{"compound": "Ni3Pt", "space_group": "P4/mmm", "system": "(0 0 1) face, outermost layer Ni, subsurface Ni and Ni", "method": "r2SCAN", "work function [eV]": 4.79}
{"compound": "ScTiN2", "space_group": "P4/mmm", "system": "(1 1 0) face, outermost layer ScTiN2, subsurface ScTiN2", "method": "r2SCAN", "work function [eV]": 2.41}
{"compound": "Y8SiSe4S3", "space_group": "R-3m", "system": "(10-11) face, outermost layer 2 Y, subsurface Se2S2", "method": "r2SCAN", "work function [eV]": 3.29}
{"compound": "Zr8Sn", "space_group": "I4/mmm", "system": "(1 1 0) face, outermost layer Zr2Sn, subsurface 3 Zr", "method": "r2SCAN", "work function [eV]": 3.71}
{"compound": "CrGa", "space_group": "R-3m", "system": "(10-11) surface, ending in Cr over Cr2Ga", "method": "r2SCAN", "work function [eV]": 3.89}
{"compound": "LiSr3IrO6", "space_group": "C2/c", "system": "(110) surface, ending in Sr over O", "method": "r2SCAN", "work function [eV]": 2.46}
{"compound": "La2Sn5", "space_group": "Cmmm", "system": "(171) surface, ending in La2Sn5 over La2Sn5", "method": "r2SCAN", "work function [eV]": 3.52}
{"compound": "V3Fe", "space_group": "Pm-3n", "system": "(110) surface, ending in V over V and Fe", "method": "r2SCAN", "work function [eV]": 4.21}
{"compound": "UCo4B", "space_group": "P6/mmm", "system": "(10-10) face, outermost layer CoB, subsurface 4 Co", "method": "r2SCAN", "work function [eV]": 5.08}
{"compound": "Sr6Al7O16", "space_group": "I-43d", "system": "(211) surface, ending in half a plane of O over O and Sr", "method": "r2SCAN", "work function [eV]": 2.73}
{"compound": "Zr3Ru3Ge2Si", "space_group": "P-62m", "system": "(11-21) face, outermost layer RuSi, subsurface Zr", "method": "r2SCAN", "work function [eV]": 4.43}
{"compound": "FeRh4Ge2", "space_group": "R-3m", "system": "(0001) surface, ending in Rh over Ge", "method": "r2SCAN", "work function [eV]": 4.31}
{"compound": "MnIn4SnS8", "space_group": "R3m", "system": "(02-21) surface, ending in S (out of 3 S) over S, In, 2 In (out of In2Sn) and S", "method": "r2SCAN", "work function [eV]": 5.48}
{"compound": "B4C", "space_group": "Cm", "system": "(0 0 1) face, outermost layer 2 B, subsurface 2 B, 2 B and B", "method": "r2SCAN", "work function [eV]": 5.73}
{"compound": "Ba2Ag4In3Sn", "space_group": "P-4m2", "system": "(001) surface, ending in In over 2 Ag", "method": "r2SCAN", "work function [eV]": 3.97}
{"compound": "Ti3Cu3O", "space_group": "Fd-3m", "system": "(100) surface, ending in 2 Cu over Ti", "method": "r2SCAN", "work function [eV]": 4.28}
{"compound": "eta′-Cu6Sn5", "system": "(1 0 2) face, outermost layer Sn, subsurface Cu6Sn3", "method": "r2SCAN", "work function [eV]": 4.46}
{"compound": "Y2RuZn4", "space_group": "P4/nmm", "system": "(110) surface, ending in half a plane of YZn2 over Zn", "method": "r2SCAN", "work function [eV]": 3.06}
{"compound": "La2YMg6", "space_group": "P6/mmm", "system": "(0001) face, outermost layer La2Y, subsurface 6 Mg", "method": "r2SCAN", "work function [eV]": 2.56}
{"compound": "La5Ir4Sn10", "space_group": "P4/mbm", "system": "(2 1 0) face, outermost layer Sn (out of LaSn2), subsurface IrSn (out of LaIr2Sn2), LaSn, LaSn (out of LaSn2) and Sn", "method": "r2SCAN", "work function [eV]": 4.36}
{"compound": "Ca2LaAg2Al7", "space_group": "R-3m", "system": "(10-11) face, outermost layer a half-occupied layer of La, subsurface Al", "method": "r2SCAN", "work function [eV]": 2.96}
{"compound": "Y3Mg3PtZn2", "space_group": "P-62m", "system": "(11-20) face, outermost layer 2 Mg, subsurface PtZn2", "method": "r2SCAN", "work function [eV]": 3.60}
{"compound": "Ba3As4", "space_group": "Fdd2", "system": "(1 0 1) face, outermost layer 2 As, subsurface 3 Ba", "method": "r²SCAN+rVV10", "work function [eV]": 3.61}
{"compound": "D03 Ta3W", "system": "(1 1 1) face, outermost layer a half-occupied layer of Ta, subsurface Ta and W", "method": "r2SCAN", "work function [eV]": 3.90}
{"compound": "Nb7Ru6B8", "space_group": "P6/m", "system": "(10-10) face, outermost layer Ru, subsurface NbRu", "method": "r2SCAN", "work function [eV]": 4.16}
{"compound": "CeCu2Ge2", "space_group": "I4/mmm", "system": "(1 0 1) face, outermost layer Cu, subsurface Ge", "method": "r2SCAN", "work function [eV]": 4.73}
{"compound": "LaIr3Ge2", "space_group": "P6/mmm", "system": "(10-10) face, outermost layer a half-occupied layer of Ir, subsurface Ge", "method": "r2SCAN", "work function [eV]": 4.92}
{"compound": "RuSi", "space_group": "Immm", "system": "(011) surface, ending in Si over Ru", "method": "r2SCAN", "work function [eV]": 5.07}
{"compound": "TbCu4Au", "space_group": "F-43m", "system": "(1 1 1) face, outermost layer Au, subsurface Cu", "method": "r2SCAN", "work function [eV]": 4.54}
{"compound": "TiNbO4", "space_group": "Cm", "system": "(0 0 1) face, outermost layer Nb, subsurface O", "method": "r2SCAN", "work function [eV]": 3.03}
{"compound": "Ni2Co3O8", "space_group": "C2/m", "system": "(0 0 1) face, outermost layer 2 O, subsurface 2 Co", "method": "r2SCAN", "work function [eV]": 6.55}
{"compound": "InTe5", "space_group": "Cm", "system": "(0 0 1) face, outermost layer Te, subsurface Te, Te and Te", "method": "r²SCAN+rVV10", "work function [eV]": 5.21}